SnWO5 (Pmc21), -0.8% biaxial strain in the (100) plane; DFT (PBE); energy relative to the unstrained cell: 0.483 meV/atom; mean in-plane stress, positive in tension: -0.163 GPa
PdNi3Ge4 (P21/m); DFT (PBE); volume: 14.5 Å³ per atom